DFT results

formula, case, method, remark, result
interstitial F in a non-crystalline In-Ga-Zn mixed oxide (In:Ga:Zn = 2:1:3 by moles of metal), "Fermi energy at E_C, chemical potential set by ½F2", DFT-r2SCAN, a learned potential made the glass; not checked against measurements, standard deviation over sites of the formation energy (charge -1) 0.24 eV
"nitrogen-on-oxygen substitutional defect in InGaZnO4 (amorphous, low density, 4.75 g/cm³)", "E_F − E_CBM = 0, vs. ½N2 and ½O2", DFT-r2SCAN, "a learned potential made the glass; not checked against measurements, and a related check on crystals missed", standard deviation over sites of the formation energy (charge +1) 0.43 eV; standard deviation over sites of the formation energy (charge -1) 0.32 eV
an O vacancy holding one H in amorphous In-Ga-Zn oxide (In:Ga:Zn = 10:1:1), "Fermi level at the conduction band minimum, against ½O2 and ½H2", DD-PBE0, a learned potential made the glass; not checked against measurements, standard deviation over sites of the formation energy (charge +1) 0.31 eV
F at an interstitial site in amorphous In-Zn oxide (In:Zn = 1:1 at. ratio), "Fermi energy at E_C, chemical potential set by ½F2", DFT-HSE06, a learned potential made the glass; not checked against measurements, standard deviation over sites of the formation energy (charge -1) 0.29 eV
Cl on O's site in amorphous In-Ga-Zn oxide (In:Ga:Zn = 2:1:2), "Fermi level at the conduction band minimum, against ½Cl2 and ½O2", DFT-HSE06, "a learned potential made the glass; not checked against measurements; some of its traps are shallow in r2SCAN, and may ionise in a larger cell", standard deviation over sites of the formation energy (charge -1) 1.5 eV
oxygen vacancy in amorphous In–Zn–O (In:Zn = 1:5), "Fermi energy at E_C, chemical potential set by ½O2", HISS, "a learned potential made the glass; not checked against measurements; some of its traps are shallow in r2SCAN, and may ionise in a larger cell", standard deviation over sites of the formation energy (charge 0) 0.27 eV
interstitial F in a non-crystalline In-Ga-Zn mixed oxide (In:Ga:Zn = 2:3:1 by moles of metal), "Fermi energy at E_C, chemical potential set by ½F2", HISS, a learned potential made the glass; not checked against measurements, standard deviation over sites of the formation energy (charge -1) 0.32 eV
H_i in a-In2O3, "Fermi energy at E_C, chemical potential set by ½H2", DD-PBE0, a learned potential made the glass; not checked against measurements, "standard deviation over sites of the formation energy (charge +1) 0.24 eV; standard deviation over sites of the formation energy (charge -1, counting only the hydride at -1) 0.29 eV"
a-InGaZnO (In:Ga:Zn = 4:2:3) with one O atom replaced by F, "E_F − E_CBM = 0, vs. ½F2 and ½O2", DD-PBE0, a learned potential made the glass; not checked against measurements, standard deviation over sites of the formation energy (charge +1) 0.31 eV
a-InGaZnO (In:Ga:Zn = 1:4:1) with one O atom replaced by F, "E_F − E_CBM = 0, vs. ½F2 and ½O2", HSE06 (relaxed in HSE06), "a learned potential made the glass; not checked against measurements; some of its traps are shallow in r2SCAN, and may ionise in a larger cell", standard deviation over sites of the formation energy (charge -1) 0.29 eV
an O vacancy in amorphous In-Ga oxide (In:Ga = 3:1), "Fermi level at the conduction band minimum, against ½O2", DFT-r2SCAN, a learned potential made the glass; not checked against measurements, standard deviation over sites of the formation energy (charge +2) 0.54 eV
interstitial Cl in a non-crystalline In-Ga-Zn mixed oxide (In:Ga:Zn = 1:3:2 by moles of metal), "Fermi energy at E_C, chemical potential set by ½Cl2", HSE06 (relaxed in HSE06), a learned potential made the glass; not checked against measurements, standard deviation over sites of the formation energy (charge -1) 0.36 eV
a-InGaZnO (In:Ga:Zn = 2:1:1) with one O atom replaced by N, "E_F − E_CBM = 0, vs. ½N2 and ½O2", DFT-HSE06, "a learned potential made the glass; not checked against measurements, and a related check on crystals missed", standard deviation over sites of the formation energy (charge +1) 0.42 eV; standard deviation over sites of the formation energy (charge -1) 0.26 eV
F on O's site in amorphous In-Ga oxide (In:Ga = 1:1), "Fermi level at the conduction band minimum, against ½F2 and ½O2", DFT-r2SCAN, a learned potential made the glass; not checked against measurements; some sites trap no further electrons, standard deviation over sites of the formation energy (charge +1) 0.26 eV
N on O's site in amorphous In-Ga-Zn oxide (In:Ga:Zn = 1:1:2), "Fermi level at the conduction band minimum, against ½N2 and ½O2", DFT-HSE06, "a learned potential made the glass; not checked against measurements, and a related check on crystals missed", standard deviation over sites of the formation energy (charge +1) 0.52 eV; standard deviation over sites of the formation energy (charge -1) 0.28 eV
two H at a single O vacancy site in amorphous In Ga oxide with In and Ga in the atomic ratio 2:1, "E_F − E_CBM = 0, vs. ½O2 and ½H2", HSE06 (relaxed in HSE06), a learned potential made the glass; not checked against measurements, standard deviation over sites of the formation energy (charge +2) 0.39 eV; standard deviation over sites of the formation energy (charge 0) 0.14 eV